Calculated properties

Calculations on SrPbF4 (R-3m) with optB88-vdW yield an elastic modulus C13 of 62.91 GPa, an elastic modulus C33 of 116.2 GPa, an elastic modulus C44 of 24.91 GPa, a ν_VRH of 0.355, a polycrystalline longitudinal sound velocity of 4.287 km s⁻¹ and a speed of sound (shear waves, polycrystal) of 2.030 km s⁻¹.